DFT results

Calculations on Mn2AuAl [Pmmm] (-1.5% (001) biaxial strain) with GGA-PBEsol yield a net magnetic moment of 1.45 μB/atom.